First-principles data

Compound	Symmetry	Method	Calculated smallest valence-to-conduction band separation at the same k-point [eV]	Mass per unit volume [g/cc]	measured
fergusonite lutetium orthotantalate	No. 15	hybrid DFT (HSE06)	5.91	9.78	LuTaO4 (phase not stated): density 9.75 g/cm³